Simulation summary

compound, space group, theory, result
Zn₄SSeTe₂, P3m1, MACE-MPA-0 (machine-learned potential), elastic stiffness coefficient c44 18.14 GPa; Poisson's ratio from the Hill-averaged bulk and shear moduli 0.310; longitudinal sound velocity vl (polycrystalline) 3.885 km s⁻¹; polycrystalline shear wave velocity 2.039 km s⁻¹; θD from the mean sound velocity 229.3 K
Mg₉InAl₂, P4/mmm, SevenNet-0 (machine-learned potential), elastic stiffness coefficient c44 7.34 GPa; Poisson's ratio from the Hill-averaged bulk and shear moduli 0.401; longitudinal sound velocity vl (polycrystalline) 4.605 km s⁻¹; polycrystalline shear wave velocity 1.870 km s⁻¹; θD from the mean sound velocity 226.5 K
TaNbCu₂Si₄, P4mm, PET-OMAD-S (machine-learned potential), elastic stiffness coefficient c44 110.4 GPa; Poisson's ratio from the Hill-averaged bulk and shear moduli 0.262; longitudinal sound velocity vl (polycrystalline) 6.067 km s⁻¹; polycrystalline shear wave velocity 3.446 km s⁻¹; θD from the mean sound velocity 475.7 K
Sr₂AuAl, R3m, PET-OMat-S (machine-learned potential), elastic stiffness coefficient c44 6.64 GPa; Poisson's ratio from the Hill-averaged bulk and shear moduli 0.301; longitudinal sound velocity vl (polycrystalline) 2.588 km s⁻¹; polycrystalline shear wave velocity 1.381 km s⁻¹; θD from the mean sound velocity 139.4 K
MgSc₂GeO₆, R3, SevenNet-0 (machine-learned potential), elastic stiffness coefficient c44 77.64 GPa; Poisson's ratio from the Hill-averaged bulk and shear moduli 0.289; longitudinal sound velocity vl (polycrystalline) 7.792 km s⁻¹; polycrystalline shear wave velocity 4.242 km s⁻¹; θD from the mean sound velocity 634.5 K
MgScTi, P3m1, PET-MAD-S 1.6 (machine-learned potential), elastic stiffness coefficient c44 20.29 GPa; Poisson's ratio from the Hill-averaged bulk and shear moduli 0.335; longitudinal sound velocity vl (polycrystalline) 5.171 km s⁻¹; polycrystalline shear wave velocity 2.578 km s⁻¹; θD from the mean sound velocity 309.9 K
MnCo₄, I4/m, MACE-MPA-0 (machine-learned potential), elastic stiffness coefficient c44 129.0 GPa; highest Γ-point phonon frequency of the simulation cell 201.0 cm^-1; Poisson's ratio from the Hill-averaged bulk and shear moduli 0.256; longitudinal sound velocity vl (polycrystalline) 5.407 km s⁻¹; polycrystalline shear wave velocity 3.099 km s⁻¹; θD from the mean sound velocity 458.2 K
HfZr₂Cu, P4/mmm, PET-OMat-S (machine-learned potential), elastic stiffness coefficient c44 67.37 GPa; Poisson's ratio from the Hill-averaged bulk and shear moduli 0.294; longitudinal sound velocity vl (polycrystalline) 4.410 km s⁻¹; polycrystalline shear wave velocity 2.382 km s⁻¹; θD from the mean sound velocity 291.5 K
TaPdSi, P-62m, MACE-MPA-0 (machine-learned potential), elastic stiffness coefficient c44 144.2 GPa; Poisson's ratio from the Hill-averaged bulk and shear moduli 0.316; longitudinal sound velocity vl (polycrystalline) 5.291 km s⁻¹; polycrystalline shear wave velocity 2.745 km s⁻¹; θD from the mean sound velocity 371.3 K
Y₆Pd₂LiHg₃, I4mm, MACE-MPA-0 (machine-learned potential), elastic stiffness coefficient c44 29.37 GPa; Poisson's ratio from the Hill-averaged bulk and shear moduli 0.314; longitudinal sound velocity vl (polycrystalline) 3.562 km s⁻¹; polycrystalline shear wave velocity 1.856 km s⁻¹; θD from the mean sound velocity 213.5 K
Ta₂Si₃C₄Ge, I-4m2, MACE-MPA-0 (machine-learned potential), elastic stiffness coefficient c44 29.35 GPa; Poisson's ratio from the Hill-averaged bulk and shear moduli 0.371; longitudinal sound velocity vl (polycrystalline) 4.960 km s⁻¹; polycrystalline shear wave velocity 2.245 km s⁻¹; θD from the mean sound velocity 317.0 K
Mg2CdZnS4, P-4m2, PET-OMat-S+D3(BJ) (machine-learned potential), elastic stiffness coefficient c44 28.11 GPa; Poisson's ratio from the Hill-averaged bulk and shear moduli 0.356; longitudinal sound velocity vl (polycrystalline) 5.186 km s⁻¹; polycrystalline shear wave velocity 2.449 km s⁻¹; θD from the mean sound velocity 291.9 K
In₄NP₂Bi, P3m1, PET-MAD-S 1.6 (machine-learned potential), elastic stiffness coefficient c44 12.36 GPa; Poisson's ratio from the Hill-averaged bulk and shear moduli 0.371; longitudinal sound velocity vl (polycrystalline) 3.723 km s⁻¹; polycrystalline shear wave velocity 1.685 km s⁻¹; θD from the mean sound velocity 192.3 K
MgSnCu₃Ag, R3m, PET-OMAD-S (machine-learned potential), elastic stiffness coefficient c44 39.62 GPa; Poisson's ratio from the Hill-averaged bulk and shear moduli 0.314; longitudinal sound velocity vl (polycrystalline) 4.403 km s⁻¹; polycrystalline shear wave velocity 2.293 km s⁻¹; θD from the mean sound velocity 307.5 K
B₂NP, R3m, SevenNet-l3i5 (machine-learned potential), elastic stiffness coefficient c44 149.2 GPa; Poisson's ratio from the Hill-averaged bulk and shear moduli 0.241; empirical-model Hv 17.49 GPa; longitudinal sound velocity vl (polycrystalline) 10.10 km s⁻¹; polycrystalline shear wave velocity 5.899 km s⁻¹; θD from the mean sound velocity 961.7 K
HfNbSn, I4mm, PET-OMat-S (machine-learned potential), elastic stiffness coefficient c44 80.67 GPa; Poisson's ratio from the Hill-averaged bulk and shear moduli 0.288; longitudinal sound velocity vl (polycrystalline) 4.497 km s⁻¹; polycrystalline shear wave velocity 2.453 km s⁻¹; θD from the mean sound velocity 297.2 K